DFT results

r2SCAN on HSE06 geometries gives Au on Zr's site in monoclinic ZrO2 (space group P21/c) (charge 0, spin 1/2, about C1 symmetry, nucleus: Zr with 7 O at 2.08 to 2.18 Å, 2.08 Å from the atom with the most spin) (remark: this charge is never the stable one; the isotropic part is numerically unsure by about 3 MHz; the isotropic part lacks core polarization; in a test radical the isotropic part was over 25% off the all-electron value) an isotropic ⁹¹Zr hyperfine coupling a of 13.2 MHz.
DD-PBE0 on HSE06 geometries predicts that a tungsten–lanthanum defect pair (W_Hf–La_Hf) in ordered Hf0.5Zr0.5O2 (space group Pc, no. 7) (polar orthorhombic phase, Hf and Zr in alternate (001) planes, charge -1, spin 1, about C1 symmetry, nucleus: Zr with 7 O at 2.01 to 2.34 Å, 3.44 Å from the atom with the most spin) (remark: hardly checked against measurements for such a metal; the isotropic part is numerically unsure by about 3 MHz; the isotropic part lacks core polarization) has an isotropic ⁹¹Zr hyperfine coupling a of -4.96 MHz.